1. CsKTeF<sub>6</sub> [P312, #149]: DD-RSH-CAM threshold energy for strong absorption (10 per micrometer) 8.496 eV, power reflection coefficient at 589 nm 2.755 %, index of refraction n for 589 nm light 1.398, 589 nm extinction coefficient 0.000, index of refraction n for 193 nm light 1.509, 193 nm extinction coefficient 0.000
2. CrSi<sub>2</sub> [Fddd, #70], sheared by +1.12% between the [010] and [100] axes: TASK threshold energy for strong absorption (10 per micrometer) 1.126 eV, power reflection coefficient at 589 nm 51.12 %, index of refraction n for 589 nm light 4.869, 589 nm extinction coefficient 2.323, index of refraction n for 193 nm light 2.980, 193 nm extinction coefficient 3.287 [measured: CrSi2 (P6222): refractive index = 2.702 (at 590.4 nm, polycrystalline film)]
3. PbSiO<sub>3</sub> [Pmmn, #59], same cell size and shape as PbCO<sub>3</sub>: SCAN threshold energy for strong absorption (10 per micrometer) 4.185 eV, power reflection coefficient at 589 nm 14.92 %, index of refraction n for 589 nm light 2.259, 589 nm extinction coefficient 0.000, index of refraction n for 193 nm light 2.352, 193 nm extinction coefficient 1.215 [measured: unstrained PbSiO3 (monoclinic): refractive index = 1.961 (at 589 nm, single value)]
4. Ba<sub>2</sub>Bi<sub>2</sub>O<sub>7</sub> [C2/m, #12]: DFT (PBEsol) threshold energy for strong absorption (10 per micrometer) 1.634 eV, power reflection coefficient at 589 nm 18.76 %, index of refraction n for 589 nm light 2.146, 589 nm extinction coefficient 0.818, index of refraction n for 193 nm light 2.203, 193 nm extinction coefficient 0.609
5. Ba<sub>2</sub>Y<sub>2</sub>O<sub>5</sub> [P2<sub>1</sub>/c, #14], same cell size and shape as Ba<sub>2</sub>Bi<sub>2</sub>O<sub>5</sub>: hybrid DFT (HSE06) (remark: doubtful: a control may not isolate what it is meant to, or may not be quite as described) threshold energy for strong absorption (10 per micrometer) 5.251 eV, power reflection coefficient at 589 nm 10.66 %, index of refraction n for 589 nm light 1.970, index of refraction n for 193 nm light 2.637, 193 nm extinction coefficient 0.641
6. SiAsS3 [C2/m]: evGW0@r2SCAN threshold energy for strong absorption (10 per micrometer) 3.003 eV, power reflection coefficient at 589 nm 26.70 %, index of refraction n for 589 nm light 3.139, 589 nm extinction coefficient 0.000, index of refraction n for 193 nm light 1.525, 193 nm extinction coefficient 1.499
7. La2PbTiO6 [R3]: TASK threshold energy for strong absorption (10 per micrometer) 3.652 eV, power reflection coefficient at 589 nm 14.16 %, index of refraction n for 589 nm light 2.206, 589 nm extinction coefficient 0.000, index of refraction n for 193 nm light 2.204, 193 nm extinction coefficient 0.953
8. 4H-SnS2 [P63mc], +1% uniaxial strain along [11-20]: HSE06+D3 threshold energy for strong absorption (10 per micrometer) 3.671 eV, power reflection coefficient at 589 nm 20.45 %, index of refraction n for 589 nm light 2.651, 589 nm extinction coefficient 0.000, index of refraction n for 193 nm light 2.846, 193 nm extinction coefficient 1.933 [measured: unstrained SnS2 (P-3m1): refractive index = 2.85 (at 589 nm, middle principal value)]
9. PbBF<sub>5</sub> [Pmn2<sub>1</sub>, #31]: MGGAC threshold energy for strong absorption (10 per micrometer) 6.108 eV, power reflection coefficient at 589 nm 5.871 %, index of refraction n for 589 nm light 1.640, 589 nm extinction coefficient 0.000, index of refraction n for 193 nm light 2.124, 193 nm extinction coefficient 1.045
10. KBiTi2O6 [R3]: hybrid DFT (HSE06) threshold energy for strong absorption (10 per micrometer) 4.599 eV, power reflection coefficient at 589 nm 15.28 %, index of refraction n for 589 nm light 2.283, 589 nm extinction coefficient 0.000, index of refraction n for 193 nm light 2.344, 193 nm extinction coefficient 1.579
11. cubic CaTiO3 [Pm-3m]: r2SCAN+rVV10 threshold energy for strong absorption (10 per micrometer) 3.142 eV, power reflection coefficient at 589 nm 18.85 %, index of refraction n for 589 nm light 2.535, 589 nm extinction coefficient 0.000, index of refraction n for 193 nm light 1.894, 193 nm extinction coefficient 1.039 [measured: CaTiO3 (Pnma): refractive index = 2.35 (average index)]
12. BaSrO4 [C2/m], at 16 GPa: hybrid DFT (HSE06) threshold energy for strong absorption (10 per micrometer) 8.093 eV, power reflection coefficient at 589 nm 9.799 %, index of refraction n for 589 nm light 1.911, 589 nm extinction coefficient 0.000, index of refraction n for 193 nm light 2.114, 193 nm extinction coefficient 0.054
13. CS<sub>14</sub> [R-3m, #166]: DD-r2SCANH threshold energy for strong absorption (10 per micrometer) 4.814 eV, power reflection coefficient at 589 nm 13.12 %, index of refraction n for 589 nm light 2.136, 589 nm extinction coefficient 0.000, index of refraction n for 193 nm light 2.202, 193 nm extinction coefficient 1.255
14. Ca<sub>4</sub>Ga<sub>6</sub>O<sub>12</sub>S [I-43m, #217]: DD-r2SCANH threshold energy for strong absorption (10 per micrometer) 6.672 eV, power reflection coefficient at 589 nm 5.682 %, index of refraction n for 589 nm light 1.626, 589 nm extinction coefficient 0.000, index of refraction n for 193 nm light 1.950, 193 nm extinction coefficient 0.079
15. PbS [Cmcm], at 8 GPa: DFT (LDA) threshold energy for strong absorption (10 per micrometer) 1.490 eV, power reflection coefficient at 589 nm 51.33 %, index of refraction n for 589 nm light 5.335, 589 nm extinction coefficient 1.928, index of refraction n for 193 nm light 1.087, 193 nm extinction coefficient 2.187 [measured: PbS (Fm-3m) at ambient pressure: refractive index = 4.24 (at 1900 nm)]
16. YSiO [R-3m]: PBE0-1/3 threshold energy for strong absorption (10 per micrometer) 3.249 eV, power reflection coefficient at 589 nm 24.45 %, index of refraction n for 589 nm light 2.956, 589 nm extinction coefficient 0.000, index of refraction n for 193 nm light 2.282, 193 nm extinction coefficient 2.625
17. Sb<sub>2</sub>Te<sub>3</sub> [I4<sub>1</sub>md, #109], same cell size and shape as In<sub>2</sub>Te<sub>3</sub>: M06-SX threshold energy for strong absorption (10 per micrometer) 0.843 eV, power reflection coefficient at 589 nm 46.08 %, index of refraction n for 589 nm light 3.585, 589 nm extinction coefficient 2.361, index of refraction n for 193 nm light 0.966, 193 nm extinction coefficient 1.646 [measured: unstrained Sb2Te3 (trigonal, R-3m): refractive index = 9]
18. PbZrO<sub>3</sub> [R-3c, #167], sheared by +4.5% between the [1-100] and [0001] axes: TASK threshold energy for strong absorption (10 per micrometer) 4.805 eV, power reflection coefficient at 589 nm 15.44 %, index of refraction n for 589 nm light 2.295, 589 nm extinction coefficient 0.000, index of refraction n for 193 nm light 2.885, 193 nm extinction coefficient 1.464 [measured: unstrained PbZrO3 (Pbam): refractive index = 2.16 (at 589 nm, least principal value)]
19. PbHg<sub>2</sub>S<sub>3</sub> [Cc, #9], same cell size and shape as CdHg<sub>2</sub>S<sub>3</sub>: DFT (PBEsol) threshold energy for strong absorption (10 per micrometer) 1.814 eV, power reflection coefficient at 589 nm 36.66 %, index of refraction n for 589 nm light 3.903, 589 nm extinction coefficient 0.779, index of refraction n for 193 nm light 1.343, 193 nm extinction coefficient 1.924
20. AgBC4N4 [P-43m], +1.6% biaxial strain in the (001) plane, other dimensions held: GAM threshold energy for strong absorption (10 per micrometer) 4.820 eV, power reflection coefficient at 589 nm 5.933 %, index of refraction n for 589 nm light 1.644, 589 nm extinction coefficient 0.000, index of refraction n for 193 nm light 2.028, 193 nm extinction coefficient 0.011
21. SrCu<sub>2</sub>GeS<sub>4</sub> [I-42m, #121], same cell size and shape as CaCu<sub>2</sub>GeS<sub>4</sub>: DFT (PBEsol) threshold energy for strong absorption (10 per micrometer) 2.042 eV, power reflection coefficient at 589 nm 34.70 %, index of refraction n for 589 nm light 3.748, 589 nm extinction coefficient 0.643, index of refraction n for 193 nm light 2.369, 193 nm extinction coefficient 1.621
22. Bi2SeO6 [Cmce], on the lattice of Bi2TeO6: hybrid DFT (HSE06) (remark: doubtful: the result may have an error that comes from the set-up or the analysis) threshold energy for strong absorption (10 per micrometer) 2.697 eV
23. ZnBe<sub>2</sub>S<sub>3</sub> [Cc, #9]: SCAN threshold energy for strong absorption (10 per micrometer) 4.980 eV, power reflection coefficient at 589 nm 17.06 %, index of refraction n for 589 nm light 2.407, 589 nm extinction coefficient 0.000, index of refraction n for 193 nm light 3.749, 193 nm extinction coefficient 1.446
24. Rb<sub>2</sub>KCu<sub>3</sub>Bi<sub>2</sub> [R-3m, #166], same cell size and shape as Rb<sub>2</sub>KCu<sub>3</sub>Sb<sub>2</sub>: DFT (r2SCAN) threshold energy for strong absorption (10 per micrometer) 1.884 eV, power reflection coefficient at 589 nm 39.14 %, index of refraction n for 589 nm light 4.056, 589 nm extinction coefficient 1.045, index of refraction n for 193 nm light 1.115, 193 nm extinction coefficient 1.449